Calculated properties

According to GGA-PBEsol, rutile TiO2 with 1 Al for Ti and 1 interstitial H in 8 formula units (lowest arrangement found, (101) film clamped to the lattice of RuO2, space group P1, the ideal rutile cell's axes) (remark: the same calculation in PBEsol on the r2SCAN+rVV10 structure missed its lab check; for one orientation of the dopants) has an a-axis high-frequency permittivity ε∞ of 6.68, a high-frequency relative permittivity ε∞ in the b direction of 6.42 and an optical dielectric constant along the c axis of 7.53.
According to GGA-PBEsol, rock-salt MgO with 4 Be for Mg in 16 formula units (one quasi-random cell, (001) film at 0% biaxial strain, space group P1, pseudocubic axes a ≤ b) (remark: the same calculation in PBEsol on the r2SCAN+rVV10 structure missed its lab check) has an a-axis high-frequency permittivity ε∞ of 3.19, a high-frequency relative permittivity ε∞ in the b direction of 3.20 and an optical dielectric constant along the c axis of 3.19.
At the PBEsol on r2SCAN+rVV10 geometries level, a rocksalt-structured MgO/CaO superlattice with (110) interfaces (P4/mmm phase, stress-free 1/1 cation-layer sequence, a ≤ b along the pseudocubic axes) (remark: this method missed its lab check) shows an a-axis high-frequency permittivity ε∞ of 3.71, a high-frequency relative permittivity ε∞ in the b direction of 3.71 and an optical dielectric constant along the c axis of 3.68.
According to PBEsol on r2SCAN+rVV10 geometries, rutile TiO2 with 1 Sr for Ti and 2 interstitial H in 16 formula units (lowest arrangement found, stress-free, space group P1, the ideal rutile cell's axes a ≤ b) (remark: this method missed its lab check; the rutile cell can't hold a distortion that may lower it) has an a-axis high-frequency permittivity ε∞ of 6.63, a high-frequency relative permittivity ε∞ in the b direction of 6.63 and an optical dielectric constant along the c axis of 7.63.
According to PBEsol on r2SCAN+rVV10 geometries, TiO2 in the rutile structure with Ti partially replaced by Be and W (1 and 1, respectively, in 8 formula units) (lowest-energy config. found, stress = 0, SG P1, ideal rutile axes, a ≤ b) (remark: this method missed its lab check; the rutile cell is partly reconstructed) has an a-axis high-frequency permittivity ε∞ of 6.36, a high-frequency relative permittivity ε∞ in the b direction of 6.39 and an optical dielectric constant along the c axis of 6.79.
According to GGA-PBEsol, TiO2 (rutile) ((110) epilayer, in-plane strain ε∥ = 0%, space group I212121, rutile prototype axes a ≤ b) (remark: the same calculation in PBEsol on the r2SCAN+rVV10 structure missed its lab check; its symmetry isn't settled) has an a-axis high-frequency permittivity ε∞ of 7.29, a high-frequency relative permittivity ε∞ in the b direction of 7.29 and an optical dielectric constant along the c axis of 8.80.
At the LDA level, a (110)-oriented TiO2/SiO2 superlattice in the rutile structure (3 and 1 cation planes in turn, stress-free, space group Pmmm, the ideal rutile cell's axes a ≤ b) (remark: the same calculation in PBEsol on the r2SCAN+rVV10 structure missed its lab check; functionals give different space groups) shows an a-axis high-frequency permittivity ε∞ of 6.36, a high-frequency relative permittivity ε∞ in the b direction of 6.36 and an optical dielectric constant along the c axis of 7.71.
At the GGA-PBEsol level, perovskite (SrTiO3)_8 containing 4 substitutional Ba at Sr positions (one quasi-random cell, (001) film at +2% biaxial strain, space group Ama2, pseudocubic axes a ≤ b) (remark: the same calculation in PBEsol on the r2SCAN+rVV10 structure missed its lab check; for one orientation of the dopants) shows an a-axis high-frequency permittivity ε∞ of 5.61, a high-frequency relative permittivity ε∞ in the b direction of 5.61 and an optical dielectric constant along the c axis of 6.14.
According to PBEsol on r2SCAN+rVV10 geometries, TiO2 in the rutile structure with Ti partially replaced by Mg and W (1 and 1, respectively, in 8 formula units) (lowest-energy config. found, stress = 0, SG P1, ideal rutile axes, a ≤ b) (remark: this method missed its lab check) has an a-axis high-frequency permittivity ε∞ of 6.59, a high-frequency relative permittivity ε∞ in the b direction of 6.60 and an optical dielectric constant along the c axis of 7.18.
According to PBEsol on r2SCAN+rVV10 geometries, Zr-substituted anatase TiO2 (1 Zr on Ti sites per 8 formula units) ((101) film at -2% biaxial strain, space group Cm, the ideal anatase cell's axes) (remark: this method missed its lab check) has an a-axis high-frequency permittivity ε∞ of 6.30, a high-frequency relative permittivity ε∞ in the b direction of 6.68 and an optical dielectric constant along the c axis of 5.87.
According to PBEsol on r2SCAN+rVV10 geometries, KTaO3 with the perovskite structure (film orientation: (001), biaxial strain: -3%, SG: P4mm, axes: pseudocubic, a ≤ b) (remark: this method missed its lab check; functionals give different space groups) has an a-axis high-frequency permittivity ε∞ of 5.14, a high-frequency relative permittivity ε∞ in the b direction of 5.14 and an optical dielectric constant along the c axis of 4.56.
According to GGA-PBEsol, TiO2 (rutile phase, 8-f.u. supercell, 1 Ti replaced with Si) ((101) layer strained to match IrO2 in plane, space group P-1, indexed on the ideal rutile cell) (remark: the same calculation in PBEsol on the r2SCAN+rVV10 structure missed its lab check) has an a-axis high-frequency permittivity ε∞ of 6.75, a high-frequency relative permittivity ε∞ in the b direction of 6.56 and an optical dielectric constant along the c axis of 8.01.
At the GGA-PBEsol level, TiO2 (anatase, 16 f.u.) with Ti partially replaced by 1 Al and 1 V (most stable arrangement identified, P1 cell fully relaxed at 0 GPa, ideal anatase axis convention with a ≤ b) (remark: the same calculation in PBEsol on the r2SCAN+rVV10 structure missed its lab check) shows an a-axis high-frequency permittivity ε∞ of 6.74, a high-frequency relative permittivity ε∞ in the b direction of 6.66 and an optical dielectric constant along the c axis of 6.26.
According to LDA, perovskite (BaTiO3)_8 containing 4 substitutional Sn at Ti positions (monoclinic Cc, single special quasirandom structure at zero stress, pseudocubic axes a ≤ b ≤ c) (remark: the same calculation in PBEsol on the r2SCAN+rVV10 structure missed its lab check) has an a-axis high-frequency permittivity ε∞ of 5.22, a high-frequency relative permittivity ε∞ in the b direction of 5.18 and an optical dielectric constant along the c axis of 5.18.
At the LDA level, a (101)-oriented TiO2/SiO2 superlattice in the rutile structure (2 + 1 cation layers per period, relaxed at zero stress, P21/c, referred to the ideal rutile unit cell axes) (remark: the same calculation in PBEsol on the r2SCAN+rVV10 structure missed its lab check) shows an a-axis high-frequency permittivity ε∞ of 5.76, a high-frequency relative permittivity ε∞ in the b direction of 5.98 and an optical dielectric constant along the c axis of 6.75.
At the LDA level, the 12-formula-unit anatase TiO2 cell containing 2 Gd_Ti and 1 oxygen vacancy (V_O) (most stable arrangement identified, P1 cell fully relaxed at 0 GPa, ideal anatase axis convention with a ≤ b) (remark: the same calculation in PBEsol on the r2SCAN+rVV10 structure missed its lab check; the anatase cell is partly reconstructed) shows an a-axis high-frequency permittivity ε∞ of 6.01, a high-frequency relative permittivity ε∞ in the b direction of 5.81 and an optical dielectric constant along the c axis of 6.08.
According to GGA-PBEsol, rutile TiO2 with 2 Ti replaced by Ga and 1 oxygen vacancy in a supercell of 12 formula units (lowest arrangement found, stress-free, space group Pmm2, the ideal rutile cell's axes a ≤ b) (remark: the same calculation in PBEsol on the r2SCAN+rVV10 structure missed its lab check; its symmetry isn't settled) has an a-axis high-frequency permittivity ε∞ of 6.29, a high-frequency relative permittivity ε∞ in the b direction of 6.29 and an optical dielectric constant along the c axis of 7.57.
According to GGA-PBEsol, CaHfO3 with the perovskite structure (film orientation: (001), biaxial strain: +2%, SG: P21/m, axes: pseudocubic, a ≤ b) (remark: the same calculation in PBEsol on the r2SCAN+rVV10 structure missed its lab check) has an a-axis high-frequency permittivity ε∞ of 4.47, a high-frequency relative permittivity ε∞ in the b direction of 4.41 and an optical dielectric constant along the c axis of 4.43.
At the GGA-PBEsol level, TiO2 (rutile) ((110) film strained 50% of the way to the lattice of SnO2, space group Ima2, the ideal rutile cell's axes a ≤ b) (remark: the same calculation in PBEsol on the r2SCAN+rVV10 structure missed its lab check; its symmetry isn't settled) shows an a-axis high-frequency permittivity ε∞ of 7.01, a high-frequency relative permittivity ε∞ in the b direction of 7.01 and an optical dielectric constant along the c axis of 7.44.
At the LDA level, perovskite SrHfO3 with 1 Hf for Sr and 1 Sr vacancy in 8 formula units (lowest arrangement found, stress-free, space group Pmm2, pseudocubic axes a ≤ b ≤ c) (remark: the same calculation in PBEsol on the r2SCAN+rVV10 structure missed its lab check) shows an a-axis high-frequency permittivity ε∞ of 4.50, a high-frequency relative permittivity ε∞ in the b direction of 4.40 and an optical dielectric constant along the c axis of 4.44.
According to PBEsol on r2SCAN+rVV10 geometries, YScO3 with the perovskite structure (stress-free Pnma crystal, a ≤ b ≤ c along the pseudocubic cell edges) (remark: this method missed its lab check) has an a-axis high-frequency permittivity ε∞ of 4.85, a high-frequency relative permittivity ε∞ in the b direction of 4.85 and an optical dielectric constant along the c axis of 4.60.
At the GGA-PBEsol level, perovskite (SrTiO3)_4 containing 1 substitutional Zr at Ti positions ((111)-oriented film under 0% biaxial strain, space group P1, pseudocubic axes with a ≤ b ≤ c) (remark: the same calculation in PBEsol on the r2SCAN+rVV10 structure missed its lab check; for one orientation of the dopants) shows an a-axis high-frequency permittivity ε∞ of 5.59, a high-frequency relative permittivity ε∞ in the b direction of 5.60 and an optical dielectric constant along the c axis of 5.47.
According to LDA, the 8-formula-unit CaTiO3 perovskite supercell with 3 La substituted for Ca and 3 Al for Ti (single SQS, zero stress, space group P1, pseudocubic axes with a ≤ b ≤ c) (remark: the same calculation in PBEsol on the r2SCAN+rVV10 structure missed its lab check) has an a-axis high-frequency permittivity ε∞ of 5.49, a high-frequency relative permittivity ε∞ in the b direction of 5.55 and an optical dielectric constant along the c axis of 5.37.
At the GGA-PBEsol level, perovskite (SrTiO3)_4 containing 1 substitutional Ba at Sr positions (film orientation: (001), biaxial strain: -1%, SG: P4mm, axes: pseudocubic, a ≤ b) (remark: the same calculation in PBEsol on the r2SCAN+rVV10 structure missed its lab check; for one orientation of the dopants; its symmetry isn't settled) shows an a-axis high-frequency permittivity ε∞ of 6.28, a high-frequency relative permittivity ε∞ in the b direction of 6.28 and an optical dielectric constant along the c axis of 5.78.
According to LDA, Be-substituted rocksalt MgO (1 Be_Mg per 16-f.u. cell) ((111) film at +1% biaxial strain, space group Cm, pseudocubic axes a ≤ b ≤ c) (remark: the same calculation in PBEsol on the r2SCAN+rVV10 structure missed its lab check) has an a-axis high-frequency permittivity ε∞ of 3.15, a high-frequency relative permittivity ε∞ in the b direction of 3.15 and an optical dielectric constant along the c axis of 3.15.
According to LDA, TiO2 (rutile) ((111) thin film with 25% of the strain needed to lattice-match WO2, C2/c structure, referred to ideal rutile axes a ≤ b) (remark: the same calculation in PBEsol on the r2SCAN+rVV10 structure missed its lab check) has an a-axis high-frequency permittivity ε∞ of 7.18, a high-frequency relative permittivity ε∞ in the b direction of 7.18 and an optical dielectric constant along the c axis of 8.79.
According to PBEsol on r2SCAN+rVV10 geometries, Ruddlesden-Popper Sr3Zr2O7 (stress-free, space group Cmc21, the ideal Ruddlesden-Popper cell's axes a ≤ b) (remark: this method missed its lab check) has an a-axis high-frequency permittivity ε∞ of 4.38, a high-frequency relative permittivity ε∞ in the b direction of 4.38 and an optical dielectric constant along the c axis of 4.34.
At the LDA level, a (110) superlattice of rock-salt MgO and BeO (7 and 1 cation planes in turn, stress-free, space group Pm, pseudocubic axes a ≤ b) (remark: the same calculation in PBEsol on the r2SCAN+rVV10 structure missed its lab check) shows an a-axis high-frequency permittivity ε∞ of 3.11, a high-frequency relative permittivity ε∞ in the b direction of 3.11 and an optical dielectric constant along the c axis of 3.11.
At the GGA-PBEsol level, an anatase-phase TiO2/ZrO2 superlattice with (100) interfaces (1 and 1 cation planes in turn, stress-free, space group P21/m, the ideal anatase cell's axes) (remark: the same calculation in PBEsol on the r2SCAN+rVV10 structure missed its lab check) shows an a-axis high-frequency permittivity ε∞ of 5.25, a high-frequency relative permittivity ε∞ in the b direction of 5.45 and an optical dielectric constant along the c axis of 5.07.
According to LDA, PbSnO3 with the perovskite structure (space group R3c, zero stress, pseudocubic axes with a ≤ b ≤ c) (remark: the same calculation in PBEsol on the r2SCAN+rVV10 structure missed its lab check) has an a-axis high-frequency permittivity ε∞ of 6.06, a high-frequency relative permittivity ε∞ in the b direction of 6.06 and an optical dielectric constant along the c axis of 6.06.
At the LDA level, the 8-formula-unit SrHfO3 perovskite supercell with 1 Sc substituted for Hf and 1 F for O (minimum-energy configuration among those sampled, fully optimized, P1 symmetry, a ≤ b ≤ c in pseudocubic notation) (remark: the same calculation in PBEsol on the r2SCAN+rVV10 structure missed its lab check) shows an a-axis high-frequency permittivity ε∞ of 4.30, a high-frequency relative permittivity ε∞ in the b direction of 4.41 and an optical dielectric constant along the c axis of 4.42.
At the GGA-PBEsol level, TiO2 (rutile phase, 8-f.u. supercell, 1 Ti replaced with Ge) ((101) layer strained to match RuO2 in plane, space group P-1, indexed on the ideal rutile cell) (remark: the same calculation in PBEsol on the r2SCAN+rVV10 structure missed its lab check) shows an a-axis high-frequency permittivity ε∞ of 6.96, a high-frequency relative permittivity ε∞ in the b direction of 6.76 and an optical dielectric constant along the c axis of 8.13.